{"formula": "LaAgCdSb2", "sg": "#156", "case": "+4.5% shear strain between [11-20] and [1-100]", "xc": "DD-r²SCANH", "computed smallest direct gap [eV]": 0.952}
{"formula": "Ti2Pt2PbSi", "sg": "R3m", "xc": "evGW0@r²SCAN", "computed smallest direct gap [eV]": 1.624}
{"formula": "BaCdBiH", "sg": "#156", "case": "on the lattice of BaMgBiH", "xc": "DD-RSH-CAM", "computed smallest direct gap [eV]": 0.984}
{"formula": "LuCuO2", "sg": "#194", "case": "-1.5% biaxial strain in the (10-10) plane", "xc": "r²SCAN", "computed smallest direct gap [eV]": 2.983}